Simulation summary

hydroxylated wurtzite ZnO(0001) with 5.6 bridging OH/nm², reaction OH* + EtOH → OEt* + H2O (surface group's replacement), 1.08 nm² supercell | r²SCAN+rVV10 (remark: the polar slab has an unscreened field; the product isn't quite the equation's) | new Zn-O bond length in the product 2.19 Å | new H-O bond length in the product 0.96 Å